formula	symmetry	system	theory	net magnetization [Bohr magnetons per atom]
FeRuPt4Ni4	No. 99	under biaxial strain of +1.5% in the (110) plane	LDA	0.57
TiW3C2N2	No. 156	-	HSE06	0.10